Computed values

The reaction B(CH3)3(g) → B(CH3)2* + CH3* (dissociative adsorption; B(CH3)2 goes to the Ge rest atom and CH3 to the Ge adatom) at an adatom and the nearest rest atom (bare Ge and bare Ge) on clean Ge(111) 2×2 surface with Ge adatoms (in-plane supercell area 1.66 nm²) was studied in r2SCAN+rVV10, where its zero-point energy correction to the activation energy from the adsorbed state equals -0.04 eV, its ZPE contribution to the saddle-point energy relative to the separated reactants equals -0.04 eV, its zero-point correction to E<sub>ads</sub> before reaction equals 0.00 eV and its ΔZPE of reaction (separated reactants → product) equals 0.00 eV.
Within r2SCAN+rVV10, the reaction N-H* + N-Zr(NMe2)3* → (N)2Zr(NMe2)2* + HNMe2 (later ligand exchange; following N-H* + Zr(NMe2)4 → N-Zr(NMe2)3* + HNMe2; the grafted Zr is bonded to one NH and one NH2 of the surface) on β-Si3N4(0001) with 6.0 NH2 and 6.0 NH per nm² (1.50 nm² cell) is found to have a ZPVE correction to the barrier of -0.13 eV.
Within r2SCAN+rVV10, the reaction SiHCl* → SiH* + Cl* (decomposition of an adsorbed fragment; the group's Cl moves to a surface Ge atom that is two bonds from its site) bridging the two atoms of one dimer (Ge and Ge) on otherwise bare Si(001) 2×1 surface whose outermost layer is Ge (A<sub>cell</sub> = 2.36 nm²) (remark: other bonds change too) is found to have a ZPVE correction to the barrier of -0.03 eV and a zero-point correction to the reaction energy of -0.02 eV.
Within r2SCAN+rVV10, the reaction H2(g) + C2H5* → H* + C2H6(g) (exchange with a surface group; the molecule's H atom bonds to the surface group's C atom, and the rest of the molecule stays on the surface) at a surface Ga atom on otherwise clean GaN(11-20) surface (H* on an N next to the site, 1.14 nm² cell) is found to have a zero-point energy correction to the activation energy from the adsorbed state of -0.03 eV.